Q: What does PBE+D3(BJ) give for W$_{2}$MoVS$_{8}$ (No. 25)?
A: The d$_{max}$ from W to its first coordination shell is 2.403 Å.

Q: What does DFT (r2SCAN) give for Au$_{3}$Ge (No. 225) (under an applied pressure of 15 GPa)?
A: The density of states N(E) averaged over approximately E$_{F}$ ± 0.2 eV is 0.159 states/eV per atom and the Fermi-surface average of v$_{F}$ is 13.05 10⁵ m/s.

Task: estimate the WC result for CoPt$_{2}$NiAl$_{4}$ (No. 107).
Answer: net magnetic moment μ 0.1 μ_B/atom

Task: estimate the SCAN result for Ta$_{3}$Al$_{5}$ (No. 47).
Answer: density of states N(E) averaged over approximately E$_{F}$ ± 0.2 eV 0.464 states/eV per atom